Relaxed structures from a DFT study of an adlayer of dmbd on Al/Ru-terminated RuAl(110)

They can include metastable forms and reference structures, such as a clean host or a free molecule. Learned potentials proposed many of the starting structures, and made any amorphous part.

A slab (Al56C12H20Ru56), relaxed in rev-vdW-DF2 with the first 56 atoms held:
144
Lattice="14.6617 0 0 -4.8872 12.0953 0 0 0 25" pbc="T T F"
Al 3.665 0 6
Al 10.996 0 6
Ru 1.222 0.864 6
Ru 8.553 0.864 6
Al 6.109 1.728 6
Al 13.44 1.728 6
Ru 3.665 2.592 6
Ru 10.996 2.592 6
Al 1.222 3.456 6
Al 8.553 3.456 6
Ru -1.222 4.32 6
Ru 6.109 4.32 6
Al 3.665 5.184 6
Al 10.996 5.184 6
Ru 1.222 6.048 6
Ru 8.553 6.048 6
Al -1.222 6.912 6
Al 6.109 6.912 6
Ru 3.665 7.776 6
Ru 10.996 7.776 6
Al 1.222 8.639 6
Al 8.553 8.639 6
Ru -1.222 9.503 6
Ru 6.109 9.503 6
Al -3.665 10.367 6
Al 3.665 10.367 6
Ru 1.222 11.231 6
Ru 8.553 11.231 6
Al 0 0 8.116
Al 7.331 0 8.116
Ru 4.887 0.864 8.116
Ru 12.218 0.864 8.116
Al 2.444 1.728 8.116
Al 9.774 1.728 8.116
Ru 0 2.592 8.116
Ru 7.331 2.592 8.116
Al 4.887 3.456 8.116
Al 12.218 3.456 8.116
Ru 2.444 4.32 8.116
Ru 9.774 4.32 8.116
Al 0 5.184 8.116
Al 7.331 5.184 8.116
Ru -2.444 6.048 8.116
Ru 4.887 6.048 8.116
Al 2.444 6.912 8.116
Al 9.774 6.912 8.116
Ru 0 7.776 8.116
Ru 7.331 7.776 8.116
Al -2.444 8.639 8.116
Al 4.887 8.639 8.116
Ru 2.444 9.503 8.116
Ru 9.774 9.503 8.116
Al 0 10.367 8.116
Al 7.331 10.367 8.116
Ru -2.444 11.231 8.116
Ru 4.887 11.231 8.116
Al 3.673 0.009 10.2
Al 11.002 0.004 10.192
Ru 1.227 0.863 10.206
Ru 8.555 0.863 10.212
Al 6.109 1.726 10.203
Al 13.44 1.73 10.204
Ru 3.663 2.596 10.207
Ru 10.993 2.597 10.212
Al 1.216 3.458 10.203
Al 8.55 3.455 10.208
Ru -1.231 4.32 10.201
Ru 6.106 4.314 10.203
Al 3.662 5.185 10.203
Al 11.004 5.196 10.224
Ru 1.21 6.067 10.206
Ru 8.544 6.054 10.217
Al -1.231 6.919 10.24
Al 6.117 6.911 10.22
Ru 3.666 7.779 10.213
Ru 10.99 7.788 10.204
Ru -1.222 9.51 10.207
Ru 6.109 9.493 10.209
Al -3.69 10.363 10.229
Al 3.663 10.358 10.203
Ru 1.236 11.229 10.214
Ru 8.559 11.227 10.207
Al 1.219 8.646 10.282
Al 8.549 8.635 10.296
Ru 4.899 0.861 12.295
Ru 12.201 0.879 12.29
Al 2.447 1.728 12.343
Al 9.77 1.728 12.348
Ru -0.005 2.577 12.296
Ru 7.33 2.571 12.301
Al 4.899 3.452 12.341
Al 12.225 3.481 12.35
Ru 2.46 4.296 12.293
Ru 9.78 4.309 12.29
Al 0.034 5.144 12.266
Al 7.331 5.157 12.312
Ru 4.884 6.036 12.285
Al 2.446 6.883 12.274
Al 9.802 6.904 12.272
Al 4.912 8.644 12.337
Al -2.481 8.675 12.269
Al -0.005 10.365 12.262
Al 7.336 10.37 12.25
Ru 4.879 11.23 12.268
Ru -2.442 11.254 12.277
Al 2.442 12.069 12.347
Al 9.766 12.091 12.319
Ru -2.393 6.057 12.378
Ru 7.312 7.728 12.518
Ru 2.461 9.455 12.475
Ru 9.772 9.518 12.546
Ru -0.054 7.764 12.566
C -1.395 7.307 14.288
H -1.874 6.307 14.481
C 0.021 7.394 14.649
C 7.975 8.045 14.604
H -2.039 8.117 14.645
C 6.542 8.072 14.583
C 0.583 8.741 14.603
C 2.036 8.96 14.564
C 8.758 9.324 14.607
C 10.181 9.29 14.7
H 6.007 9.009 14.758
H 7.105 10.809 14.774
H 9.597 6.567 14.925
H 2.645 8.108 14.888
H 10.671 8.346 14.941
H 0.221 10.874 14.919
H 6.024 7.205 15.004
H -1.272 9.917 14.954
H 0.246 5.282 15.083
H 1.78 6.172 15.115
H 2.361 9.879 15.072
H -3.983 10.164 15.13
H 7.964 5.972 15.248
C -0.203 9.898 15.209
C 8.074 10.535 15.227
H 8.719 11.424 15.165
C 0.708 6.247 15.35
C 8.609 6.858 15.318
H -0.118 9.821 16.309
H 7.879 10.316 16.294
H 0.611 6.375 16.444
H 8.74 7.111 16.387

A slab (Al56C12H20Ru56), relaxed in rev-vdW-DF2 with the first 56 atoms held:
144
Lattice="14.6617 0 0 -4.8872 12.0953 0 0 0 25" pbc="T T F"
Al 3.665 0 6
Al 10.996 0 6
Ru 1.222 0.864 6
Ru 8.553 0.864 6
Al 6.109 1.728 6
Al 13.44 1.728 6
Ru 3.665 2.592 6
Ru 10.996 2.592 6
Al 1.222 3.456 6
Al 8.553 3.456 6
Ru -1.222 4.32 6
Ru 6.109 4.32 6
Al 3.665 5.184 6
Al 10.996 5.184 6
Ru 1.222 6.048 6
Ru 8.553 6.048 6
Al -1.222 6.912 6
Al 6.109 6.912 6
Ru 3.665 7.776 6
Ru 10.996 7.776 6
Al 1.222 8.639 6
Al 8.553 8.639 6
Ru -1.222 9.503 6
Ru 6.109 9.503 6
Al -3.665 10.367 6
Al 3.665 10.367 6
Ru 1.222 11.231 6
Ru 8.553 11.231 6
Al 0 0 8.116
Al 7.331 0 8.116
Ru 4.887 0.864 8.116
Ru 12.218 0.864 8.116
Al 2.444 1.728 8.116
Al 9.774 1.728 8.116
Ru 0 2.592 8.116
Ru 7.331 2.592 8.116
Al 4.887 3.456 8.116
Al 12.218 3.456 8.116
Ru 2.444 4.32 8.116
Ru 9.774 4.32 8.116
Al 0 5.184 8.116
Al 7.331 5.184 8.116
Ru -2.444 6.048 8.116
Ru 4.887 6.048 8.116
Al 2.444 6.912 8.116
Al 9.774 6.912 8.116
Ru 0 7.776 8.116
Ru 7.331 7.776 8.116
Al -2.444 8.639 8.116
Al 4.887 8.639 8.116
Ru 2.444 9.503 8.116
Ru 9.774 9.503 8.116
Al 0 10.367 8.116
Al 7.331 10.367 8.116
Ru -2.444 11.231 8.116
Ru 4.887 11.231 8.116
Al 3.668 0.01 10.206
Al 11.009 0.012 10.226
Ru 1.219 0.876 10.21
Ru 8.552 0.858 10.206
Al 6.103 1.728 10.204
Ru 3.66 2.606 10.21
Ru 11.002 2.579 10.21
Al 1.206 3.439 10.23
Al 8.553 3.455 10.192
Ru -1.214 4.315 10.21
Ru 6.101 4.325 10.21
Al 3.681 5.201 10.231
Al 10.996 5.184 10.192
Ru 1.227 6.034 10.21
Ru 8.547 6.062 10.21
Al -1.216 6.911 10.205
Ru 3.668 7.763 10.21
Ru 10.997 7.782 10.206
Al 1.219 8.629 10.206
Al 8.54 8.629 10.225
Ru -1.218 9.505 10.21
Ru 6.112 9.508 10.211
Al -3.655 10.374 10.197
Al 3.655 10.361 10.197
Ru 1.217 11.23 10.209
Ru 8.549 11.227 10.211
Al 13.44 1.721 10.294
Al 6.11 6.919 10.294
Al 0.006 0.009 12.261
Al 7.313 0.001 12.34
Ru 4.886 0.883 12.302
Al 2.447 1.738 12.324
Al 9.779 1.717 12.316
Ru 7.346 2.602 12.284
Al 12.218 3.434 12.26
Al 4.9 3.48 12.344
Ru 2.443 4.32 12.27
Ru 9.774 4.321 12.274
Al -0.013 5.16 12.344
Al 7.331 5.205 12.26
Ru 12.202 6.038 12.284
Al 2.44 6.901 12.325
Al 9.77 6.924 12.315
Ru 0.001 7.756 12.302
Al -2.426 8.638 12.339
Al 4.88 8.631 12.26
Ru 2.428 9.502 12.294
Ru 9.801 9.518 12.272
Al 0 10.368 12.346
Al 7.331 10.367 12.331
Ru -2.429 11.233 12.294
Ru 4.861 11.218 12.272
Ru 12.19 0.834 12.538
Ru 0.012 2.583 12.543
Ru 4.877 6.057 12.544
Ru 7.359 7.806 12.537
C 12.69 1.554 14.616
C -0.516 1.921 14.618
C -0.114 3.293 14.642
C 5.013 5.348 14.642
C 5.404 6.723 14.618
C 6.857 7.101 14.616
C 12.288 0.182 14.659
C 7.248 8.477 14.652
H 11.769 3.564 14.849
H -0.847 4.082 14.826
H 5.753 4.565 14.824
H 6.504 9.253 14.847
H 7.794 5.101 14.86
H 4.471 8.721 14.891
H 8.138 11.497 14.858
H -4.487 12.011 14.891
H 0.869 3.519 15.065
H 4.033 5.113 15.067
H 8.229 8.705 15.079
H 6.417 12.059 15.083
H 1.467 1.283 15.237
H 10.702 2.199 15.212
H 8.849 6.477 15.219
H 3.416 7.345 15.239
C 0.426 0.938 15.304
C 11.743 2.547 15.278
C 7.811 6.119 15.284
C 4.455 7.699 15.304
H 12.015 2.638 16.346
H 0.148 0.867 16.372
H 7.537 6.031 16.352
H 4.734 7.772 16.372

A slab (Al56C18H30Ru56), relaxed in rev-vdW-DF2 with the first 56 atoms held:
160
Lattice="14.6617 0 0 -4.8872 12.0953 0 0 0 25" pbc="T T F"
Al 3.665 0 6
Al 10.996 0 6
Ru 1.222 0.864 6
Ru 8.553 0.864 6
Al 6.109 1.728 6
Al 13.44 1.728 6
Ru 3.665 2.592 6
Ru 10.996 2.592 6
Al 1.222 3.456 6
Al 8.553 3.456 6
Ru -1.222 4.32 6
Ru 6.109 4.32 6
Al 3.665 5.184 6
Al 10.996 5.184 6
Ru 1.222 6.048 6
Ru 8.553 6.048 6
Al -1.222 6.912 6
Al 6.109 6.912 6
Ru 3.665 7.776 6
Ru 10.996 7.776 6
Al 1.222 8.639 6
Al 8.553 8.639 6
Ru -1.222 9.503 6
Ru 6.109 9.503 6
Al -3.665 10.367 6
Al 3.665 10.367 6
Ru 1.222 11.231 6
Ru 8.553 11.231 6
Al 0 0 8.116
Al 7.331 0 8.116
Ru 4.887 0.864 8.116
Ru 12.218 0.864 8.116
Al 2.444 1.728 8.116
Al 9.774 1.728 8.116
Ru 0 2.592 8.116
Ru 7.331 2.592 8.116
Al 4.887 3.456 8.116
Al 12.218 3.456 8.116
Ru 2.444 4.32 8.116
Ru 9.774 4.32 8.116
Al 0 5.184 8.116
Al 7.331 5.184 8.116
Ru -2.444 6.048 8.116
Ru 4.887 6.048 8.116
Al 2.444 6.912 8.116
Al 9.774 6.912 8.116
Ru 0 7.776 8.116
Ru 7.331 7.776 8.116
Al -2.444 8.639 8.116
Al 4.887 8.639 8.116
Ru 2.444 9.503 8.116
Ru 9.774 9.503 8.116
Al 0 10.367 8.116
Al 7.331 10.367 8.116
Ru -2.444 11.231 8.116
Ru 4.887 11.231 8.116
Al 3.683 0.014 10.22
Ru 1.219 0.869 10.198
Ru 8.548 0.854 10.203
Al 13.41 1.718 10.249
Ru 3.668 2.581 10.208
Ru 10.986 2.61 10.245
Al 8.515 3.433 10.219
Al 1.231 3.463 10.193
Ru -1.217 4.324 10.207
Ru 6.107 4.318 10.208
Al 3.664 5.184 10.194
Al 11.032 5.21 10.221
Ru 8.569 6.024 10.204
Ru 1.218 6.065 10.213
Al 6.12 6.909 10.204
Ru 3.667 7.775 10.204
Ru 11.003 7.768 10.204
Al 1.209 8.625 10.214
Al 8.552 8.628 10.194
Ru -1.218 9.509 10.212
Ru 6.1 9.503 10.207
Al -3.675 10.368 10.184
Al 3.673 10.365 10.179
Ru 1.223 11.222 10.216
Ru 8.542 11.242 10.218
Al 11 0.013 10.288
Al 6.106 1.72 10.304
Al -1.216 6.916 10.3
Ru 9.761 4.343 12.246
Ru 2.495 9.515 12.249
Al 7.342 10.359 12.249
Al -0.005 0.025 12.296
Al 7.322 0.014 12.265
Al 2.453 1.71 12.307
Al 9.746 1.709 12.265
Ru 0.055 2.634 12.278
Al 4.9 3.431 12.26
Al 12.243 3.466 12.313
Ru 2.46 4.328 12.288
Al 0 5.217 12.268
Al 7.319 5.184 12.31
Ru 4.87 6.039 12.289
Al 2.444 6.928 12.321
Al 9.788 6.911 12.317
Ru 7.349 7.773 12.292
Al -2.435 8.617 12.25
Al 4.917 8.613 12.328
Ru 9.786 9.503 12.277
Al 0.007 10.367 12.335
Ru -2.473 11.212 12.264
Ru 4.87 11.203 12.449
Ru 4.865 0.834 12.531
Ru 7.351 2.597 12.537
Ru 0.045 7.818 12.545
Ru 12.23 0.882 12.566
Ru 12.209 6.04 12.565
C 11.642 2.022 14.411
C 5.4 11.501 14.524
C 5.339 0.255 14.615
C 5.17 1.677 14.616
H 10.568 2.042 14.633
C 6.347 2.614 14.615
C -1.94 6.88 14.625
C -0.487 7.255 14.623
C -0.1 8.635 14.609
C 12.398 0.836 14.732
C 7.69 2.13 14.659
H 12.111 2.958 14.733
C 12.34 5.508 14.701
C 6.855 11.656 14.657
H 5.287 4.554 14.813
H -2.886 8.886 14.815
H -0.851 9.412 14.778
H 1.44 11.912 14.783
H 9.714 0.268 14.891
H 7.869 1.073 14.873
H 3.542 3.145 14.919
H -1.561 4.756 14.921
H 0.457 5.274 14.943
H 7.099 9.505 14.915
H 8.643 10.387 14.927
H 0.874 8.884 15.039
H 5.035 10.575 14.991
H -0.454 1.949 15.11
H 8.429 2.792 15.12
H 11.361 5.279 15.133
H -0.344 11.769 15.09
H 14.437 0.194 15.234
H 3.098 1.451 15.204
H 7.025 4.596 15.164
H 10.728 7.514 15.209
C 7.582 10.449 15.217
C 3.911 2.183 15.311
C 6.12 3.979 15.254
C 0.462 6.302 15.34
H 1.498 6.665 15.274
C -2.897 7.878 15.266
C 13.727 1.009 15.432
H 5.899 3.851 16.33
H -2.621 7.995 16.331
H 7.535 10.507 16.321
H 4.112 2.315 16.391
H 0.178 6.248 16.408
H 13.569 1.061 16.526

A slab (Al56C18H30Ru56), relaxed in rev-vdW-DF2 with the first 56 atoms held:
160
Lattice="14.6617 0 0 -4.8872 12.0953 0 0 0 25" pbc="T T F"
Al 3.665 0 6
Al 10.996 0 6
Ru 1.222 0.864 6
Ru 8.553 0.864 6
Al 6.109 1.728 6
Al 13.44 1.728 6
Ru 3.665 2.592 6
Ru 10.996 2.592 6
Al 1.222 3.456 6
Al 8.553 3.456 6
Ru -1.222 4.32 6
Ru 6.109 4.32 6
Al 3.665 5.184 6
Al 10.996 5.184 6
Ru 1.222 6.048 6
Ru 8.553 6.048 6
Al -1.222 6.912 6
Al 6.109 6.912 6
Ru 3.665 7.776 6
Ru 10.996 7.776 6
Al 1.222 8.639 6
Al 8.553 8.639 6
Ru -1.222 9.503 6
Ru 6.109 9.503 6
Al -3.665 10.367 6
Al 3.665 10.367 6
Ru 1.222 11.231 6
Ru 8.553 11.231 6
Al 0 0 8.116
Al 7.331 0 8.116
Ru 4.887 0.864 8.116
Ru 12.218 0.864 8.116
Al 2.444 1.728 8.116
Al 9.774 1.728 8.116
Ru 0 2.592 8.116
Ru 7.331 2.592 8.116
Al 4.887 3.456 8.116
Al 12.218 3.456 8.116
Ru 2.444 4.32 8.116
Ru 9.774 4.32 8.116
Al 0 5.184 8.116
Al 7.331 5.184 8.116
Ru -2.444 6.048 8.116
Ru 4.887 6.048 8.116
Al 2.444 6.912 8.116
Al 9.774 6.912 8.116
Ru 0 7.776 8.116
Ru 7.331 7.776 8.116
Al -2.444 8.639 8.116
Al 4.887 8.639 8.116
Ru 2.444 9.503 8.116
Ru 9.774 9.503 8.116
Al 0 10.367 8.116
Al 7.331 10.367 8.116
Ru -2.444 11.231 8.116
Ru 4.887 11.231 8.116
Al 3.682 0.018 10.21
Ru 1.222 0.875 10.194
Ru 8.546 0.873 10.197
Ru 3.658 2.586 10.211
Ru 10.999 2.59 10.233
Al 8.523 3.445 10.226
Al 1.203 3.451 10.227
Ru -1.235 4.331 10.199
Ru 6.107 4.317 10.205
Al 3.659 5.186 10.203
Al 11.008 5.206 10.227
Ru 8.557 6.033 10.198
Ru 1.214 6.058 10.208
Al 6.113 6.915 10.201
Ru 3.668 7.781 10.203
Ru 11.003 7.765 10.201
Al 1.218 8.626 10.227
Al 8.548 8.624 10.201
Ru -1.211 9.507 10.205
Ru 6.101 9.508 10.196
Al -3.664 10.366 10.184
Al 3.688 10.381 10.232
Ru 1.228 11.226 10.21
Ru 8.55 11.231 10.206
Al 11.007 0.011 10.255
Al 6.096 1.719 10.311
Al 13.428 1.722 10.251
Al -1.214 6.917 10.299
Al -2.423 8.628 12.245
Al -4.842 12.049 12.243
Al 2.403 1.733 12.312
Al 9.732 1.777 12.261
Al 4.882 3.447 12.258
Al 12.182 3.51 12.261
Ru 2.447 4.32 12.29
Ru 9.753 4.343 12.273
Al -0.009 5.17 12.263
Al 7.316 5.166 12.31
Ru 4.879 6.066 12.288
Al 2.446 6.909 12.313
Al 9.774 6.904 12.324
Ru 7.329 7.744 12.299
Al 4.915 8.68 12.342
Ru 2.481 9.491 12.274
Ru 9.803 9.476 12.276
Al 0.025 10.35 12.323
Al 7.372 10.297 12.25
Ru -2.433 11.221 12.26
Al 2.47 12.089 12.255
Ru -0.058 2.569 12.376
Ru 4.954 11.28 12.386
Ru 4.846 0.817 12.53
Ru 7.316 2.587 12.534
Ru 0.046 7.79 12.534
Ru 12.208 6.061 12.556
Ru 12.273 0.795 12.675
C 10.682 0.505 14.222
C 13.045 2.189 14.23
H -0.613 2.724 14.339
H 4.958 11.826 14.337
C 5.343 0.198 14.598
H 10.322 1.458 14.643
C 5.171 1.619 14.617
C 7.69 2.078 14.64
C 6.344 2.558 14.613
H 12.257 2.835 14.649
C -1.932 6.906 14.618
C -0.476 7.27 14.614
C -0.077 8.647 14.587
C 13.116 0.818 14.736
C 12.339 5.536 14.692
C 7.066 12.087 14.735
H 7.879 1.02 14.846
H 5.276 4.489 14.846
H -2.866 8.917 14.802
H -0.823 9.429 14.752
H 1.447 11.855 14.753
H 3.539 3.076 14.942
H -1.563 4.785 14.911
H 0.459 5.287 14.944
H 0.898 8.891 15.019
H 8.429 2.74 15.102
H 11.362 5.311 15.13
H 7.991 10.123 15.063
H 9.778 11.396 15.07
H -0.333 11.704 15.075
H 0.567 0.985 15.156
H 3.107 1.376 15.215
H 7.018 4.539 15.173
H 10.743 7.555 15.206
H 6.219 10.145 15.174
C 3.915 2.114 15.324
C 6.118 3.915 15.27
C 0.468 6.316 15.337
H 1.505 6.673 15.269
C -2.88 7.912 15.259
C 14.384 0.319 15.383
C 7.126 10.726 15.385
H 5.913 3.774 16.348
H -2.599 8.031 16.323
H 4.122 2.239 16.404
H 0.182 6.267 16.405
H 14.24 0.302 16.478
H 7.207 10.862 16.478

A slab (Al56C18H30Ru56), relaxed in rev-vdW-DF2 with the first 56 atoms held:
160
Lattice="14.6617 0 0 -4.8872 12.0953 0 0 0 25" pbc="T T F"
Al 3.665 0 6
Al 10.996 0 6
Ru 1.222 0.864 6
Ru 8.553 0.864 6
Al 6.109 1.728 6
Al 13.44 1.728 6
Ru 3.665 2.592 6
Ru 10.996 2.592 6
Al 1.222 3.456 6
Al 8.553 3.456 6
Ru -1.222 4.32 6
Ru 6.109 4.32 6
Al 3.665 5.184 6
Al 10.996 5.184 6
Ru 1.222 6.048 6
Ru 8.553 6.048 6
Al -1.222 6.912 6
Al 6.109 6.912 6
Ru 3.665 7.776 6
Ru 10.996 7.776 6
Al 1.222 8.639 6
Al 8.553 8.639 6
Ru -1.222 9.503 6
Ru 6.109 9.503 6
Al -3.665 10.367 6
Al 3.665 10.367 6
Ru 1.222 11.231 6
Ru 8.553 11.231 6
Al 0 0 8.116
Al 7.331 0 8.116
Ru 4.887 0.864 8.116
Ru 12.218 0.864 8.116
Al 2.444 1.728 8.116
Al 9.774 1.728 8.116
Ru 0 2.592 8.116
Ru 7.331 2.592 8.116
Al 4.887 3.456 8.116
Al 12.218 3.456 8.116
Ru 2.444 4.32 8.116
Ru 9.774 4.32 8.116
Al 0 5.184 8.116
Al 7.331 5.184 8.116
Ru -2.444 6.048 8.116
Ru 4.887 6.048 8.116
Al 2.444 6.912 8.116
Al 9.774 6.912 8.116
Ru 0 7.776 8.116
Ru 7.331 7.776 8.116
Al -2.444 8.639 8.116
Al 4.887 8.639 8.116
Ru 2.444 9.503 8.116
Ru 9.774 9.503 8.116
Al 0 10.367 8.116
Al 7.331 10.367 8.116
Ru -2.444 11.231 8.116
Ru 4.887 11.231 8.116
Al 3.695 0.009 10.249
Ru 1.224 0.86 10.199
Ru 8.558 0.871 10.202
Al 13.422 1.715 10.219
Ru 3.677 2.58 10.219
Ru 10.993 2.605 10.217
Al 1.232 3.455 10.184
Al 8.543 3.457 10.18
Ru -1.225 4.315 10.211
Ru 6.117 4.32 10.207
Al 3.665 5.194 10.195
Al 11.011 5.201 10.213
Ru 8.552 6.047 10.204
Ru 1.214 6.055 10.205
Al 6.098 6.914 10.204
Ru 3.649 7.798 10.204
Ru 11 7.759 10.212
Al 1.187 8.613 10.221
Al 8.555 8.639 10.195
Ru -1.227 9.498 10.206
Ru 6.111 9.506 10.209
Al -3.675 10.361 10.192
Al 3.703 10.389 10.22
Ru 1.232 11.213 10.245
Ru 8.552 11.244 10.208
Al 11.002 0.011 10.303
Al 6.106 1.714 10.288
Al -1.227 6.907 10.3
Al 4.876 3.463 12.249
Ru 9.725 4.315 12.247
Ru 2.455 9.478 12.246
Al 7.358 0.018 12.266
Al 14.651 0.019 12.311
Al 2.45 1.702 12.298
Al 9.781 1.716 12.262
Ru 0.03 2.611 12.264
Al 12.214 3.452 12.332
Ru 2.431 4.319 12.278
Al -0.01 5.206 12.252
Al 7.299 5.209 12.328
Ru 4.868 6.05 12.292
Al 2.43 6.91 12.316
Al 9.775 6.901 12.321
Ru 7.349 7.782 12.289
Al -2.444 8.604 12.267
Al 4.898 8.64 12.309
Ru 9.759 9.5 12.288
Al -0.027 10.358 12.312
Al 7.32 10.391 12.26
Ru -2.498 11.188 12.278
Ru 7.351 2.619 12.448
Ru 12.236 0.89 12.53
Ru 12.172 6.003 12.547
Ru 4.866 11.227 12.536
Ru 4.879 0.845 12.563
Ru 0.01 7.784 12.564
C 0.602 11.812 14.406
C 6.83 2.338 14.529
C 11.907 0.11 14.618
C 11.67 1.522 14.58
C 12.309 5.213 14.621
C -1.959 6.59 14.624
C -0.504 6.957 14.625
C 5.887 11.216 14.615
H 1.677 11.799 14.625
C 4.727 0.898 14.73
H 10.657 1.915 14.722
C 5.377 2.177 14.66
C -0.113 8.327 14.699
H 0.141 10.872 14.731
C 4.523 11.635 14.668
H -1.606 4.434 14.796
H 0.432 4.946 14.818
H 7.039 9.324 14.783
H 9.185 0.583 14.898
H 7.407 1.479 14.898
H 3.582 3.436 14.929
H 5.121 4.326 14.919
H -2.892 8.581 14.927
H -0.869 9.084 14.918
H 7.191 3.266 14.994
H 11.331 4.972 15.049
H 8.7 10.821 14.998
H 12.422 2.151 15.065
H 0.868 8.55 15.129
H 5.308 9.198 15.15
H 3.816 10.932 15.118
H -1.962 11.869 15.116
H 13.956 0.445 15.234
H 2.686 1.527 15.239
C 4.643 3.38 15.22
H 1.486 6.312 15.211
C 6.183 9.857 15.237
C 0.448 5.954 15.268
H 10.72 7.198 15.267
C -2.903 7.555 15.332
C 3.401 0.717 15.435
C 8.286 11.777 15.352
H 4.689 3.321 16.324
H 0.172 5.84 16.333
H 6.411 9.985 16.311
H -2.62 7.617 16.4
H 8.07 11.673 16.432
H 3.563 0.667 16.529

A slab (Al56C18H30Ru56), relaxed in rev-vdW-DF2 with the first 56 atoms held:
160
Lattice="14.6617 0 0 -4.8872 12.0953 0 0 0 25" pbc="T T F"
Al 3.665 0 6
Al 10.996 0 6
Ru 1.222 0.864 6
Ru 8.553 0.864 6
Al 6.109 1.728 6
Al 13.44 1.728 6
Ru 3.665 2.592 6
Ru 10.996 2.592 6
Al 1.222 3.456 6
Al 8.553 3.456 6
Ru -1.222 4.32 6
Ru 6.109 4.32 6
Al 3.665 5.184 6
Al 10.996 5.184 6
Ru 1.222 6.048 6
Ru 8.553 6.048 6
Al -1.222 6.912 6
Al 6.109 6.912 6
Ru 3.665 7.776 6
Ru 10.996 7.776 6
Al 1.222 8.639 6
Al 8.553 8.639 6
Ru -1.222 9.503 6
Ru 6.109 9.503 6
Al -3.665 10.367 6
Al 3.665 10.367 6
Ru 1.222 11.231 6
Ru 8.553 11.231 6
Al 0 0 8.116
Al 7.331 0 8.116
Ru 4.887 0.864 8.116
Ru 12.218 0.864 8.116
Al 2.444 1.728 8.116
Al 9.774 1.728 8.116
Ru 0 2.592 8.116
Ru 7.331 2.592 8.116
Al 4.887 3.456 8.116
Al 12.218 3.456 8.116
Ru 2.444 4.32 8.116
Ru 9.774 4.32 8.116
Al 0 5.184 8.116
Al 7.331 5.184 8.116
Ru -2.444 6.048 8.116
Ru 4.887 6.048 8.116
Al 2.444 6.912 8.116
Al 9.774 6.912 8.116
Ru 0 7.776 8.116
Ru 7.331 7.776 8.116
Al -2.444 8.639 8.116
Al 4.887 8.639 8.116
Ru 2.444 9.503 8.116
Ru 9.774 9.503 8.116
Al 0 10.367 8.116
Al 7.331 10.367 8.116
Ru -2.444 11.231 8.116
Ru 4.887 11.231 8.116
Ru 1.226 0.856 10.189
Ru 8.56 0.86 10.2
Al 13.435 1.709 10.216
Ru 3.671 2.592 10.202
Ru 11.003 2.586 10.203
Al 1.218 3.453 10.193
Ru -1.237 4.336 10.225
Ru 6.126 4.309 10.199
Al 3.674 5.194 10.198
Ru 1.222 6.046 10.195
Ru 8.551 6.031 10.199
Al 6.109 6.901 10.195
Ru 3.66 7.782 10.199
Ru 10.993 7.784 10.208
Al 1.208 8.617 10.232
Al 8.541 8.634 10.199
Ru -1.21 9.498 10.19
Ru 6.097 9.503 10.199
Al -3.643 10.385 10.226
Al 3.683 10.377 10.229
Ru 1.216 11.236 10.23
Ru 8.557 11.234 10.207
Al 3.678 0.006 10.253
Al 10.999 0.002 10.306
Al 6.101 1.718 10.256
Al 8.557 3.453 10.268
Al 10.998 5.198 10.256
Al -1.238 6.91 10.255
Al 2.417 1.784 12.244
Al 4.853 3.522 12.249
Al 9.723 6.969 12.248
Al -2.469 8.72 12.25
Al 7.309 10.362 12.247
Al 0.051 0.005 12.311
Al 9.762 1.755 12.26
Ru 0.012 2.58 12.283
Al 12.244 3.416 12.263
Ru 2.427 4.358 12.282
Al -0.003 5.133 12.263
Al 7.35 5.133 12.337
Ru 4.896 6.076 12.292
Al 2.424 6.919 12.347
Ru 7.308 7.754 12.289
Al 4.878 8.653 12.308
Ru 2.45 9.474 12.284
Ru 9.749 9.534 12.284
Al 0.037 10.293 12.257
Al 2.477 12.044 12.259
Ru 7.267 2.545 12.373
Ru 9.83 4.369 12.379
Ru -0.063 7.72 12.387
Ru -2.377 11.276 12.385
Ru 12.256 0.871 12.524
Ru 4.88 11.23 12.525
Ru 4.847 0.932 12.693
Ru 12.155 6.126 12.698
C 6.434 1.197 14.241
C 11.365 4.696 14.229
H 7.282 1.956 14.336
H 10.36 4.158 14.331
C -0.928 6.368 14.259
C -0.839 11.646 14.259
H -0.091 7.136 14.36
H -1.85 11.13 14.36
C 11.872 1.365 14.634
H 12.15 4.041 14.64
C 5.85 11.165 14.6
C 4.534 11.723 14.637
C 7.075 12.035 14.602
H 6.781 0.238 14.656
H -0.563 5.406 14.659
H -0.062 10.979 14.669
C 4 0.925 14.754
C 5.174 1.734 14.751
H 10.907 1.842 14.829
C 11.297 6.06 14.751
C -2.198 6.881 14.764
H 6.802 9.175 14.813
H 8.638 10.48 14.822
H 9.292 0.693 14.85
H 12.709 1.889 15.104
H 2.476 2.472 15.071
H 4.283 3.715 15.073
H 9.757 7.583 15.099
H -3.113 8.846 15.1
H 3.762 11.101 15.1
H 14.049 0.046 15.164
H 1.881 0.801 15.163
H 6.054 3.663 15.173
H 9.179 5.906 15.162
H -1.336 8.807 15.209
H 5.064 9.226 15.161
C 6 9.794 15.251
C 8.317 11.443 15.257
C 2.737 1.451 15.391
C 5.138 3.099 15.393
C 10.03 6.559 15.401
C -2.252 8.239 15.421
H 6.223 9.916 16.328
H 8.125 11.277 16.334
H 2.876 1.471 16.488
H 5.062 2.971 16.488
H 10.17 6.561 16.497
H -2.33 8.104 16.515
